Calculations on ZrTi5Co4Si6 (No. 38) with r²SCAN+rVV10 (remark: doubtful: it includes the strain energy of another functional's geometry) yield an energy of mixing from Zr3Co2Si3 and Ti3Co2Si3 in the Cmcm structure of 7.161 meV/atom.

Calculations on Zr2TiCo2Si3 (No. 36) with BEEF-vdW (remark: doubtful: it includes the strain energy of another functional's geometry) yield an energy of mixing from Zr3Co2Si3 and Ti3Co2Si3 in the Cmcm structure of 11.27 meV/atom.